{"formula": "CoRuSi2Ti2(100) surface", "sg": "#31", "case": "7.6 Å film", "xc": "mTASK", "density of states within about 0.2 eV of the Fermi level [states/eV per atom]": 0.615}
{"formula": "Rb2RhF6", "sg": "P-3m1", "case": "(11-20) surface, 8.8 Å film", "xc": "WC", "density of states within about 0.2 eV of the Fermi level [states/eV per atom]": 0.800, "spin polarisation near the Fermi level [%]": -95.85, "largest spin moment on one atom [μB]": 0.713}
{"formula": "Al2CaZn2", "case": "film, in (100) orientation,, about 8 Å thick, with Ga for the outermost Al", "xc": "SOGGA", "remark": "doubtful", "density of states within about 0.2 eV of the Fermi level [states/eV per atom]": 0.432}
{"formula": "AlY2Zn2", "case": "film, in (100) orientation,, about 10 Å thick (on the ordered crystal's own axes)", "xc": "GGA-PBEsol", "density of states within about 0.2 eV of the Fermi level [states/eV per atom]": 0.935}
{"formula": "Mg4MnPd5", "sg": "P4/mmm", "xc": "HSE12s", "remark": "not the ground state; doubtful", "density of states within about 0.2 eV of the Fermi level [states/eV per atom]": 0.306}
{"formula": "ordered InP0.5Sb0.5", "sg": "#11", "xc": "LDA", "density of states within about 0.2 eV of the Fermi level [states/eV per atom]": 0.393}
{"formula": "AlCo2Si", "case": "film, in (110) orientation,, about 8 Å thick (on the ordered crystal's own axes), with In for the outermost Al", "xc": "r²SCAN", "density of states within about 0.2 eV of the Fermi level [states/eV per atom]": 0.370, "largest spin moment on one atom [μB]": 0.751}
{"formula": "FeRuSi(100) surface", "sg": "#63", "case": "7.6 Å film", "xc": "LDA", "density of states within about 0.2 eV of the Fermi level [states/eV per atom]": 1.072, "spin polarisation near the Fermi level [%]": -26.89, "largest spin moment on one atom [μB]": 2.200}
{"formula": "CTa2", "case": "film, in (11-20) orientation,, about 8 Å thick, with Nb for the outermost Ta", "xc": "GGA-PBEsol", "density of states within about 0.2 eV of the Fermi level [states/eV per atom]": 0.613}
{"formula": "Cu4MnSe4(001) surface", "sg": "#121", "case": "5.6 Å film", "xc": "optPBE-vdW", "density of states within about 0.2 eV of the Fermi level [states/eV per atom]": 0.592, "spin polarisation near the Fermi level [%]": 88.75, "largest spin moment on one atom [μB]": 3.281}
{"formula": "MgPd2(010) surface", "sg": "#62", "case": "8.2 Å film", "xc": "LDA", "density of states within about 0.2 eV of the Fermi level [states/eV per atom]": 0.297}
{"formula": "GeSi5VW2", "sg": "#107", "xc": "rMS-RPBEl", "density of states within about 0.2 eV of the Fermi level [states/eV per atom]": 0.261}
{"formula": "chromium tetraphosphide(001) surface", "sg": "#15", "case": "5.3 Å film", "xc": "HSE", "density of states within about 0.2 eV of the Fermi level [states/eV per atom]": 0.224}
{"formula": "IrSrTi(100) surface", "sg": "#129", "case": "4.3 Å film", "xc": "r²SCAN", "density of states within about 0.2 eV of the Fermi level [states/eV per atom]": 0.909}
{"formula": "N5Nb2Ti2Zr(110) surface", "sg": "#107", "case": "6.5 Å film", "xc": "r²SCAN", "remark": "doubtful", "density of states within about 0.2 eV of the Fermi level [states/eV per atom]": 0.428}
{"formula": "Ba4Mg5Y", "case": "film, in (110) orientation,, about 12 Å thick (on the ordered crystal's own axes), with Sr for the outermost Ba", "xc": "HSE", "density of states within about 0.2 eV of the Fermi level [states/eV per atom]": 0.880}
{"formula": "AgCa2In(100) surface", "sg": "#51", "case": "10.5 Å film", "xc": "WC", "remark": "doubtful", "density of states within about 0.2 eV of the Fermi level [states/eV per atom]": 0.703}
{"formula": "tungsten digermanide(001) surface", "sg": "#62", "case": "12.8 Å film", "xc": "r²SCAN", "density of states within about 0.2 eV of the Fermi level [states/eV per atom]": 0.318}
{"formula": "AlNbNiRu(110) surface", "sg": "#216", "case": "8.6 Å film", "xc": "r²SCAN", "density of states within about 0.2 eV of the Fermi level [states/eV per atom]": 0.687}
{"formula": "Cu4MnSc5", "sg": "#123", "xc": "HSE", "density of states within about 0.2 eV of the Fermi level [states/eV per atom]": 0.549, "spin polarisation near the Fermi level [%]": 1.06, "largest spin moment on one atom [μB]": 4.310}
{"formula": "NbWTe4", "sg": "Cm", "case": "sheet, 1 layer", "xc": "vdW-DF2", "density of states within about 0.2 eV of the Fermi level [states/eV per atom]": 0.702}
{"formula": "Y4AuAl3", "sg": "P4/mmm", "case": "(110) surface, 7.6 Å film", "xc": "r²SCAN", "density of states within about 0.2 eV of the Fermi level [states/eV per atom]": 0.860}
{"formula": "S8Sn2TaTi", "sg": "#10", "case": "two-dimensional (2D) nanosheet, 2 layers", "xc": "HSE06+D3(BJ)", "remark": "doubtful", "density of states within about 0.2 eV of the Fermi level [states/eV per atom]": 0.123}
{"formula": "Co3Ni2(10-11) surface", "sg": "#166", "case": "4.2 Å film", "xc": "r²SCAN", "density of states within about 0.2 eV of the Fermi level [states/eV per atom]": 0.808, "spin polarisation near the Fermi level [%]": -64.63, "largest spin moment on one atom [μB]": 2.031}
{"formula": "CaGeNi(100) surface", "sg": "#129", "case": "6.2 Å film", "xc": "HSE", "density of states within about 0.2 eV of the Fermi level [states/eV per atom]": 0.377}
{"formula": "AgMgSc4", "case": "film, in (101) orientation,, about 13 Å thick", "xc": "OFR2", "density of states within about 0.2 eV of the Fermi level [states/eV per atom]": 1.683}
{"formula": "LaZr8(001) surface", "sg": "#139", "case": "9.0 Å film", "xc": "HSE", "remark": "doubtful", "density of states within about 0.2 eV of the Fermi level [states/eV per atom]": 1.325}
{"formula": "HfNbTa(100) surface", "sg": "#107", "case": "5.0 Å film", "xc": "HSE", "remark": "doubtful", "density of states within about 0.2 eV of the Fermi level [states/eV per atom]": 0.758}
{"formula": "PdSeY2(11-20) surface", "sg": "#166", "case": "5.9 Å film", "xc": "TM", "density of states within about 0.2 eV of the Fermi level [states/eV per atom]": 0.558}
{"formula": "SnTi3(110) surface", "sg": "#63", "case": "5.0 Å film", "xc": "GGA-PBEsol", "density of states within about 0.2 eV of the Fermi level [states/eV per atom]": 2.015}
{"formula": "TcCl3", "sg": "C2/m", "xc": "r²SCAN+D3(BJ)", "density of states within about 0.2 eV of the Fermi level [states/eV per atom]": 0.830}
{"formula": "MgPd4Pt(010) surface", "sg": "#65", "case": "11.6 Å film", "xc": "HSE", "density of states within about 0.2 eV of the Fermi level [states/eV per atom]": 0.722}